Relaxed structures from a DFT study of Mn on Ga's site at the perfect screw dislocation in GaAs (F-43m)

They can include metastable forms and reference structures, such as a clean host or a free molecule. Learned potentials proposed many of the starting structures, and made any amorphous part.

The defect in the dipole's cell (As288Ga287Mn, net moment 4 μB), relaxed in r2SCAN:
576
Lattice="21.2493 -19.6576 2.0034 20.655 19.6576 -2.0062 0 0 16.0337" pbc="T T T"
Ga 30.109 10.235 -0.978
As 27.778 9.471 -0.765
Ga 13.839 6.89 -0.673
As 13.844 9.344 -0.742
As 25.46 6.213 -0.592
Ga 16.157 10.179 -0.596
Ga 23.124 10.258 -0.574
As 16.154 12.635 -0.56
Ga 25.431 13.557 -0.597
As 18.51 6.125 -0.505
Ga 20.82 6.966 -0.493
As 20.81 9.421 -0.533
As 23.116 12.716 -0.51
Ga 18.463 13.476 -0.475
Ga 18.538 3.672 -0.359
As 18.441 15.93 -0.327
Ga 20.741 16.783 -0.298
Ga 23.245 0.438 -0.03
Ga 40.735 0.402 0.023
As 20.665 19.233 -0.032
Ga 5.79 0.484 0.112
Ga 30.029 0.565 0.281
As 25.696 -3.633 0.412
Ga 14.122 -2.954 0.385
As 5.688 2.924 0.386
Ga 35.982 3.609 0.427
Ga 27.998 -2.758 0.522
As 33.675 2.734 0.594
Ga 8.004 3.697 0.623
As 11.853 -3.881 0.694
As 8.009 6.164 0.738
As 30.404 -6.943 0.846
Ga 11.812 -6.297 0.772
Ga 31.295 6.959 0.895
As 10.335 9.402 0.989
As 31.294 9.416 0.977
As 9.461 -6.968 1.116
Ga 10.329 6.941 1.067
Ga 32.711 -6.141 1.205
As 28.948 6.265 1.2
Ga 12.666 10.175 1.213
As 32.697 -3.657 1.3
As 12.726 2.785 1.334
Ga 28.952 3.845 1.26
Ga 26.616 10.277 1.285
As 15.017 6.092 1.377
Ga 24.301 6.992 1.437
As 17.324 9.379 1.426
As 24.297 9.45 1.415
As 26.616 12.739 1.359
Ga 14.981 13.451 1.43
Ga 7.041 -2.767 1.526
As 26.666 2.922 1.467
Ga 15.03 3.634 1.523
As 21.988 6.156 1.519
Ga 17.332 6.923 1.475
Ga 19.637 10.218 1.473
As 19.626 12.672 1.524
Ga 21.936 13.513 1.519
As 4.741 -3.64 1.583
Ga 35.031 -2.924 1.584
As 10.711 -0.568 1.661
As 19.707 2.851 1.681
Ga 22.01 3.7 1.659
As 21.901 15.966 1.678
As 34.894 -0.48 1.9
Ga 12.944 0.37 1.921
As 17.497 -0.452 2.028
As 24.369 -0.367 2.027
Ga 2.286 0.439 2.003
Ga 19.79 0.402 1.974
Ga 37.219 0.375 2.002
Mn 26.666 0.491 1.971
As 6.958 -0.332 2.096
As 20.009 -16.805 2.291
Ga 22.311 -15.951 2.308
As 22.201 -3.686 2.303
Ga 17.568 -2.904 2.28
As 22.285 -13.497 2.446
As 19.922 -6.986 2.447
As 15.268 -3.751 2.407
Ga 24.499 -2.805 2.355
As 37.17 2.815 2.383
Ga 4.535 3.732 2.409
Ga 17.626 -12.742 2.491
Ga 24.596 -12.659 2.521
As 17.62 -10.284 2.543
Ga 19.934 -9.442 2.495
Ga 15.28 -6.205 2.541
Ga 22.232 -6.139 2.455
As 15.31 -13.584 2.587
As 24.593 -10.201 2.552
As 26.91 -6.9 2.617
As 29.267 -3.63 2.634
Ga 10.611 -2.914 2.613
Ga 26.906 -9.357 2.687
As 9.175 3.014 2.725
Ga 32.461 3.623 2.731
Ga 12.968 -9.475 2.757
As 12.969 -7.026 2.773
Ga 29.243 -6.1 2.794
As 32.471 6.092 2.827
Ga 29.99 0.578 2.9
Ga 30.11 10.243 3.034
Ga 9.076 0.609 3.07
As 11.522 6.11 3.14
As 33.919 -7.031 3.203
Ga 8.289 -6.101 3.185
As 30.104 2.992 3.227
Ga 11.524 3.642 3.234
Ga 13.841 6.919 3.339
Ga 27.783 6.999 3.262
As 13.831 9.38 3.27
As 27.781 9.457 3.261
As 8.314 -3.63 3.361
Ga 31.564 -2.909 3.368
As 25.475 6.151 3.42
Ga 16.152 10.191 3.412
Ga 23.121 10.249 3.434
As 16.144 12.647 3.448
Ga 25.427 13.547 3.404
Ga 25.49 3.675 3.519
As 18.502 6.113 3.503
Ga 20.814 6.956 3.514
As 20.807 9.412 3.474
As 23.114 12.705 3.495
Ga 18.455 13.484 3.536
As 36.222 -3.752 3.568
Ga 3.545 -2.834 3.646
As 16.215 2.811 3.588
Ga 18.527 3.656 3.65
Ga 38.523 -2.904 3.694
As 23.174 2.872 3.679
As 18.427 15.94 3.685
Ga 20.728 16.791 3.716
As 27.909 -0.451 3.909
As 38.457 -0.453 3.944
As 3.388 -0.394 3.99
As 20.928 -0.431 4.014
Ga 16.26 0.372 3.971
Ga 23.2 0.417 3.974
Ga 40.75 0.403 3.999
As 20.639 19.24 3.992
As 13.933 -0.482 4.073
Ga 5.655 0.44 4.076
Ga 33.898 0.367 4.051
As 23.482 -16.77 4.288
Ga 18.827 -15.998 4.326
As 18.73 -3.731 4.3
Ga 21.028 -2.878 4.272
As 31.662 -0.563 4.313
Ga 18.757 -6.183 4.445
As 25.705 -3.639 4.411
Ga 14.076 -2.927 4.392
As 5.71 2.908 4.397
Ga 35.979 3.632 4.45
As 18.801 -13.542 4.473
As 25.762 -13.472 4.531
Ga 21.113 -12.697 4.459
As 21.104 -10.24 4.501
Ga 23.419 -9.399 4.54
As 16.449 -7.025 4.531
As 23.41 -6.942 4.483
Ga 28.037 -2.828 4.531
Ga 14.141 -12.768 4.637
Ga 16.454 -9.479 4.565
Ga 25.724 -6.097 4.578
As 33.674 2.783 4.633
Ga 28.075 -12.652 4.704
As 14.143 -10.315 4.71
As 28.076 -10.2 4.713
As 11.743 -3.664 4.68
Ga 7.997 3.834 4.684
Ga 11.758 -6.149 4.773
As 7.987 6.256 4.762
Ga 30.403 -9.424 4.943
As 30.412 -6.97 4.864
Ga 31.28 6.931 4.897
As 10.338 9.413 5.002
As 31.286 9.394 4.979
As 9.449 -6.95 5.133
Ga 10.334 6.956 5.075
Ga 32.764 -6.297 5.205
As 28.96 6.15 5.226
As 32.809 -3.882 5.282
Ga 28.95 3.681 5.333
Ga 12.665 10.183 5.257
Ga 26.604 10.283 5.29
As 12.719 2.736 5.373
As 15.011 6.074 5.381
Ga 24.301 6.968 5.438
As 17.322 9.376 5.429
As 24.296 9.432 5.415
As 26.6 12.736 5.37
Ga 7.061 -2.811 5.5
Ga 15.027 3.609 5.54
As 21.985 6.151 5.525
Ga 17.327 6.917 5.483
Ga 19.637 10.216 5.478
As 19.629 12.674 5.527
Ga 14.982 13.447 5.453
Ga 21.942 13.517 5.523
As 4.747 -3.657 5.582
Ga 35.077 -2.954 5.59
As 26.641 2.887 5.557
Ga 9.041 0.556 5.676
As 19.707 2.849 5.686
Ga 22.012 3.698 5.663
As 21.913 15.973 5.678
As 35.14 -0.505 5.929
Ga 26.734 0.44 5.852
As 17.486 -0.462 5.98
As 6.833 -0.39 6.026
As 24.419 -0.389 5.995
Ga 2.278 0.439 6.049
Ga 19.764 0.401 5.961
Ga 37.382 0.377 6.015
Ga 12.849 0.329 6.136
As 20.008 -16.808 6.294
Ga 22.31 -15.959 6.31
As 22.205 -3.685 6.312
Ga 17.556 -2.91 6.276
As 15.258 -3.763 6.388
Ga 24.511 -2.83 6.353
As 37.194 2.812 6.382
Ga 4.531 3.73 6.391
As 22.286 -13.504 6.452
Ga 17.629 -12.734 6.502
Ga 24.597 -12.663 6.53
Ga 19.935 -9.438 6.507
As 19.925 -6.983 6.46
Ga 15.274 -6.217 6.536
Ga 22.236 -6.139 6.465
As 15.315 -13.569 6.608
As 17.622 -10.278 6.557
As 24.588 -10.209 6.56
As 26.899 -6.933 6.62
As 29.241 -3.686 6.641
Ga 12.958 -9.486 6.73
Ga 26.906 -9.388 6.689
As 12.957 -7.031 6.72
As 9.17 2.87 6.657
Ga 29.225 -6.136 6.806
Ga 10.609 -3.016 6.827
Ga 32.43 3.638 6.775
As 32.458 6.103 6.843
As 31.647 -0.596 6.904
Ga 30.106 10.229 7.039
As 10.695 -0.59 7.086
As 11.506 6.104 7.145
Ga 8.267 -6.111 7.206
Ga 31.576 -3.021 7.174
Ga 11.479 3.641 7.21
Ga 27.773 7.012 7.237
As 33.914 -7.022 7.274
As 30.12 2.864 7.321
Ga 13.839 6.89 7.344
As 13.842 9.343 7.276
As 27.775 9.46 7.253
As 8.271 -3.653 7.401
As 25.468 6.166 7.435
Ga 16.156 10.179 7.421
Ga 23.127 10.251 7.436
Ga 25.431 13.556 7.418
As 18.51 6.124 7.511
Ga 20.822 6.962 7.524
As 20.811 9.418 7.482
As 16.154 12.634 7.458
As 23.116 12.711 7.502
Ga 18.463 13.476 7.542
As 36.217 -3.758 7.605
Ga 3.562 -2.826 7.647
As 16.24 2.817 7.604
Ga 25.482 3.708 7.572
Ga 38.515 -2.907 7.718
As 23.173 2.882 7.689
Ga 18.539 3.672 7.657
As 18.441 15.93 7.69
Ga 20.74 16.785 7.718
Ga 33.802 0.326 7.852
As 38.454 -0.459 8.014
As 3.488 -0.382 8.002
As 20.927 -0.421 8.001
As 27.78 -0.398 7.973
Ga 16.422 0.381 7.979
Ga 23.223 0.432 7.951
Ga 40.735 0.403 8.039
As 20.666 19.234 7.983
As 14.183 -0.505 8.062
Ga 5.79 0.484 8.129
As 23.474 -16.767 8.3
Ga 18.837 -15.989 8.334
As 18.72 -3.721 8.305
Ga 21.022 -2.87 8.275
Ga 29.989 0.55 8.31
As 25.697 -3.659 8.419
Ga 14.12 -2.955 8.403
As 5.689 2.924 8.404
Ga 35.98 3.608 8.442
As 18.808 -13.537 8.48
As 25.764 -13.471 8.543
Ga 21.118 -12.696 8.465
As 21.107 -10.241 8.509
Ga 23.42 -9.401 8.549
As 16.438 -7.016 8.54
As 23.409 -6.947 8.492
Ga 18.749 -6.176 8.452
Ga 28.01 -2.813 8.514
Ga 16.445 -9.473 8.575
Ga 25.724 -6.111 8.583
As 33.672 2.733 8.611
Ga 8.004 3.698 8.64
Ga 14.129 -12.749 8.65
Ga 28.071 -12.631 8.749
As 14.123 -10.286 8.719
As 28.076 -10.182 8.74
As 11.852 -3.884 8.711
Ga 11.81 -6.299 8.789
As 8.009 6.164 8.756
As 30.408 -6.956 8.877
Ga 31.287 6.954 8.914
Ga 30.411 -9.417 8.961
As 10.334 9.404 9.014
As 31.291 9.412 8.994
As 9.459 -6.973 9.133
Ga 10.329 6.942 9.089
Ga 32.715 -6.15 9.224
As 28.941 6.251 9.222
Ga 12.667 10.174 9.233
As 32.704 -3.666 9.318
Ga 28.95 3.828 9.296
Ga 26.616 10.277 9.3
As 12.726 2.785 9.351
As 15.017 6.092 9.394
Ga 24.303 6.992 9.447
As 17.325 9.379 9.442
As 24.297 9.449 9.425
As 26.617 12.739 9.375
Ga 14.982 13.45 9.449
Ga 7.041 -2.768 9.543
Ga 15.03 3.634 9.54
As 21.99 6.154 9.535
Ga 17.332 6.923 9.492
Ga 19.638 10.217 9.488
As 19.626 12.672 9.54
Ga 21.936 13.513 9.531
As 4.74 -3.641 9.599
Ga 35.036 -2.926 9.602
As 26.661 2.903 9.574
As 10.711 -0.568 9.679
As 19.709 2.851 9.698
Ga 22.012 3.698 9.678
As 21.901 15.966 9.693
As 34.895 -0.48 9.914
Ga 12.944 0.37 9.94
Ga 26.604 0.438 9.922
As 17.501 -0.452 10.047
As 24.337 -0.396 10.012
Ga 2.287 0.441 10.019
Ga 19.795 0.404 9.996
Ga 37.221 0.376 10.017
As 6.958 -0.333 10.113
As 20.008 -16.805 10.306
Ga 22.311 -15.951 10.324
As 22.195 -3.69 10.314
Ga 17.57 -2.904 10.298
As 15.269 -3.752 10.424
Ga 24.497 -2.835 10.355
As 37.171 2.816 10.398
Ga 4.535 3.734 10.425
As 22.285 -13.497 10.462
Ga 17.625 -12.743 10.507
Ga 24.596 -12.659 10.538
Ga 19.932 -9.443 10.512
As 19.921 -6.987 10.463
Ga 22.231 -6.142 10.47
As 15.309 -13.585 10.604
As 17.619 -10.285 10.56
As 24.593 -10.201 10.569
As 26.91 -6.902 10.634
Ga 15.279 -6.205 10.558
As 29.267 -3.624 10.649
Ga 10.612 -2.915 10.63
Ga 26.906 -9.358 10.704
As 9.176 3.014 10.742
Ga 32.477 3.637 10.749
Ga 12.966 -9.477 10.774
As 12.969 -7.028 10.79
Ga 29.24 -6.094 10.816
As 32.478 6.103 10.845
Ga 30.03 0.605 10.915
Ga 9.076 0.609 11.086
Ga 30.112 10.249 11.05
As 33.919 -7.032 11.224
Ga 8.289 -6.101 11.201
As 11.523 6.109 11.159
As 30.129 3.011 11.255
Ga 11.525 3.641 11.251
Ga 27.781 7.01 11.28
As 13.833 9.38 11.289
As 27.784 9.466 11.278
As 8.315 -3.631 11.377
Ga 31.569 -2.912 11.38
As 25.466 6.191 11.447
Ga 13.842 6.919 11.356
Ga 16.153 10.191 11.429
Ga 23.12 10.256 11.444
Ga 25.428 13.549 11.419
As 18.502 6.114 11.519
Ga 20.814 6.957 11.529
As 20.808 9.413 11.489
As 16.145 12.647 11.466
As 23.113 12.71 11.508
As 36.222 -3.753 11.588
As 16.217 2.811 11.604
Ga 25.485 3.738 11.556
Ga 18.457 13.484 11.552
Ga 38.523 -2.904 11.712
Ga 3.545 -2.833 11.662
As 23.184 2.89 11.701
Ga 18.527 3.658 11.666
As 18.427 15.94 11.702
Ga 20.729 16.79 11.732
As 27.914 -0.327 11.902
As 38.461 -0.452 11.958
As 3.388 -0.394 12.006
As 20.961 -0.421 12.025
Ga 16.265 0.372 11.99
Ga 23.24 0.442 12.001
Ga 40.753 0.404 12.014
As 20.639 19.24 12.009
As 13.936 -0.482 12.09
Ga 5.654 0.441 12.093
Ga 33.909 0.371 12.064
As 23.482 -16.769 12.304
Ga 18.828 -15.997 12.342
As 18.738 -3.724 12.317
Ga 21.039 -2.87 12.291
As 31.676 -0.566 12.318
As 25.692 -3.631 12.424
Ga 14.079 -2.926 12.409
As 5.71 2.909 12.413
As 18.802 -13.541 12.49
As 25.762 -13.47 12.549
Ga 21.114 -12.695 12.475
As 21.106 -10.238 12.518
As 16.453 -7.02 12.547
As 23.411 -6.937 12.5
Ga 18.762 -6.178 12.462
Ga 27.993 -2.759 12.484
Ga 35.989 3.635 12.467
Ga 16.458 -9.475 12.582
Ga 23.42 -9.395 12.557
Ga 25.725 -6.091 12.592
As 33.686 2.787 12.649
Ga 14.146 -12.762 12.654
Ga 28.075 -12.65 12.722
As 14.146 -10.31 12.727
As 28.075 -10.196 12.732
As 11.745 -3.662 12.697
Ga 7.998 3.835 12.7
Ga 11.76 -6.147 12.79
As 7.988 6.257 12.779
As 30.406 -6.953 12.888
Ga 31.285 6.941 12.914
Ga 30.398 -9.413 12.965
As 10.339 9.416 13.017
As 31.29 9.402 12.996
As 9.451 -6.946 13.15
Ga 10.334 6.957 13.092
Ga 32.763 -6.294 13.223
As 28.965 6.165 13.241
As 32.802 -3.88 13.303
Ga 12.666 10.186 13.274
Ga 26.604 10.292 13.305
As 12.72 2.735 13.389
Ga 28.959 3.698 13.354
As 15.012 6.074 13.398
As 17.324 9.376 13.446
As 24.29 9.459 13.433
As 26.601 12.743 13.386
Ga 7.061 -2.81 13.516
As 21.984 6.159 13.542
Ga 17.328 6.917 13.5
Ga 24.289 7.007 13.45
Ga 19.638 10.217 13.494
As 19.631 12.674 13.544
Ga 14.982 13.448 13.47
Ga 21.943 13.517 13.539
As 4.747 -3.655 13.598
Ga 35.074 -2.953 13.608
As 26.639 2.936 13.576
Ga 15.028 3.609 13.556
Ga 9.04 0.556 13.692
As 19.707 2.852 13.702
Ga 22.009 3.704 13.682
As 21.914 15.974 13.695
As 35.15 -0.503 13.942
Ga 26.742 0.501 13.885
As 17.5 -0.459 13.994
As 6.832 -0.389 14.043
As 24.439 -0.368 14.026
Ga 19.783 0.403 13.974
Ga 37.39 0.379 14.029
Ga 2.279 0.44 14.065
Ga 12.849 0.329 14.152
As 20.01 -16.807 14.31
Ga 22.311 -15.957 14.327
As 22.213 -3.675 14.332
Ga 17.563 -2.907 14.293
As 15.263 -3.759 14.405
Ga 24.516 -2.81 14.375
As 37.199 2.813 14.4
Ga 4.531 3.731 14.407
As 22.288 -13.501 14.469
Ga 17.633 -12.731 14.519
Ga 24.598 -12.658 14.547
Ga 19.939 -9.433 14.523
As 19.93 -6.977 14.477
Ga 22.241 -6.13 14.483
As 15.319 -13.565 14.624
As 17.625 -10.274 14.574
As 24.59 -10.203 14.577
As 26.898 -6.916 14.638
Ga 15.278 -6.213 14.553
As 29.209 -3.616 14.642
Ga 12.962 -9.481 14.747
Ga 26.907 -9.377 14.708
As 12.96 -7.026 14.736
As 9.17 2.87 14.673
Ga 29.212 -6.087 14.819
Ga 10.61 -3.014 14.843
Ga 32.446 3.647 14.787
As 31.672 -0.586 14.908
As 32.466 6.111 14.858
As 10.695 -0.589 15.102
Ga 8.269 -6.106 15.223
Ga 31.561 -3.007 15.189
Ga 11.479 3.641 15.225
As 11.508 6.103 15.16
As 33.914 -7.019 15.292
As 30.14 2.88 15.335
Ga 27.776 7.026 15.251
As 8.272 -3.65 15.418
As 36.216 -3.757 15.623
As 16.239 2.817 15.62
Ga 25.463 3.771 15.567
Ga 38.515 -2.906 15.735
Ga 3.562 -2.826 15.664
As 23.173 2.89 15.704
Ga 33.818 0.331 15.866
As 38.454 -0.459 16.032
As 3.487 -0.381 16.019
As 20.94 -0.413 16.019
As 27.809 -0.317 15.99
Ga 16.425 0.381 15.991
As 14.185 -0.504 16.076
As 23.475 -16.767 16.317
As 18.726 -3.716 16.322
Ga 21.029 -2.861 16.298
Ga 18.841 -15.987 16.352
As 18.811 -13.535 16.497
Ga 21.12 -12.692 16.482
As 21.11 -10.237 16.526
As 23.414 -6.938 16.511
Ga 18.753 -6.172 16.47
As 25.765 -13.47 16.56
Ga 16.449 -9.469 16.591
Ga 23.423 -9.394 16.567
As 16.441 -7.012 16.557
Ga 25.727 -6.092 16.604
Ga 14.136 -12.743 16.666
As 14.127 -10.281 16.735
Ga 28.071 -12.629 16.765
As 28.076 -10.178 16.755
Ga 30.409 -9.409 16.971
